Calculated properties

crystal	system	theory	remark	result
α-quartz SiO2	pair made of As at the Si position and Al at the Si position (As_Si–Al_Si), charge +1, spin 1/2, about C1 symmetry, nucleus: O with 1 Si at 1.68 Å and 1 Al at 1.81 Å, with the most spin	DD-PBE0 on HSE06 geometries	HSE06, which gave the structure, may spread the hole too far	a_iso(¹⁷O) -61.6 MHz; anisotropic part b of the ¹⁷O hyperfine interaction (A∥ = a_iso + 2b) -131 MHz; ¹⁷O quadrupolar coupling constant CQ -14.6 MHz; local spin population from Voronoi analysis 0.864 electrons
PH3 on the bare p(2×2)-reconstructed Si(100) surface with buckled dimers	adsorbed as the whole molecule, 0.85 per square nanometre	r2SCAN+rVV10	-	surface deformation energy 0.17 eV; deformation energy of the adsorbate 0.16 eV; interaction energy (E_int) of the distorted fragments, adsorbate and surface -1.62 eV; nonlocal dispersion component of E_ads -0.16 eV; ΔZPVE upon adsorption 0.09 eV; largest harmonic wavenumber of the adsorbed species 2467 cm^-1
amorphous InGaZnO4 of low density (4.75 g/cm³)	O atom (bonded to 1 In, 1 Ga and 1 Zn; 3.42 Å from the defect) at interstitial H (charge -1; as H on metal; nearest metals Zn at 1.7 Å, In at 1.9 Å, In at 3.4 Å, Zn at 3.5 Å and Ga at 3.5 Å)	DFT-r2SCAN	not checked against measurements; a learned potential made the glass; usually not the lowest form at this charge; includes a lasting rearrangement of the glass; without the cell's charged background, about 0.2 eV higher per unit of positive charge; with the core hole its sign may differ	initial-state O 1s core-level binding energy shift relative to the O average in the defect-free film -0.23 eV; defect-induced initial-state shift in the O 1s binding energy of the same atom -0.13 eV
freestanding (100)-oriented tetragonal HfO2 (P42/nmc) thin film with a thickness of 8 cation layers	2 O removed from each face of the 37 Å² slab cell with 2 F added for each one, indexed using cell edges of 3.6, 3.6 and 5.2 Å	LDA on r2SCAN+rVV10 geometries	not checked against measurements; it may have no barrier to the lower form; rough, as the bare film leaves this phase; only metastable	oxygen-to-fluorine substitution energy of the bare film per O replaced by 2 F (reactant HF, byproduct H2O, negative if favorable) -2.109 eV
aqueous conversion of [Fe(NH3)2(OH)(H2O)3]²⁺ (octahedral, sextet) to [Fe(NH3)2(OH)(H2O)2]²⁺ (trigonal bipyramidal, sextet)	liquid water as the balancing species	r2SCAN-D4/SMD//B3LYP-D4 with no outer waters	not checked against measurements	Gibbs energy change under standard-state conditions at 25 °C 22.5 kJ/mol
atomic H adsorbed on Mo(110) precovered with 9.1 H per nm²	1.75 nm² cell	r2SCAN+rVV10//rev-vdW-DF2	the same calculation in rev-vdW-DF2 missed its lab check on clean surfaces	ΔEf (vs. H2(g)) -0.87 eV
Si0.5Ge0.5(100)-(2×1):Cl (one Cl per dimer atom)	etch step (*Ge)2(*GeCl)SiCl + HCl(g) → (*Ge)2SiCl2 + *GeHCl (HCl breaking the Si-Ge dimer bond), 1.22 nm² slab cell, reaction at the Si with starting bonds of 2.04 Å to Cl and 2.38, 2.39 and 2.46 Å to Ge, of which the 2.46 Å one is cleaved	HSE06-D3(BJ)//r2SCAN+rVV10	its k-points omit Γ, so the gap may be too wide; one random arrangement of the alloy	calculated gap between the highest occupied and lowest unoccupied levels of the thin slab before reaction, including surface states 1.89 eV; slab valence band maximum (VBM) including surface states, relative to vacuum, before reaction -6.59 eV; LUMO level of the slab before the etch step (E_vac = 0) -4.69 eV; calculated energy gap Eg of the thin slab with its surface states at the transition state 1.87 eV; calculated Eg of the thin slab with adsorbed products, surface states included 1.89 eV
a-InGaZnO (In:Ga:Zn = 4:1:1)	In atom (bonded to 6 O at 2.09 to 2.34 Å), undefected host, quenched structure no. 4	LAK on r2SCAN geometries	such values missed their lab check, which had only other elements; a learned potential made the glass	¹¹⁵In quadrupolar coupling constant C_Q -162 MHz